DFT results

r2SCAN on HSE06 geometries run on wurtzite AlN, O–O complex (ON–ON), charge -1, spin 1/2, about C1 symmetry, nucleus: Al with 1 O at 1.91 Å and 3 N at 1.93 to 1.98 Å, with the most spin (remark: this charge is never the stable one) finished: ²⁷Al CQ = -2.69 MHz, spin density integrated over the atom's Voronoi cell = 0.191 electrons